Calculated properties

We ran RPBE on a (001) slab of TiHfN (space group No. 129) (slab: large) and found that its energy of hydrogen adsorption with the revised Perdew–Burke–Ernzerhof (RPBE) functional is -0.692 eV.
We ran DFT-r2SCAN on interstitial Ag in Sc3GeN2 (space group P63/mmc) and found that its binding energy for single-Ag insertion is -1.78 eV, its relaxation volume of one Ag interstitial is 16.2 Å³ and its net cell magnetic moment change ΔM for one added Ag atom is 0.00 μB.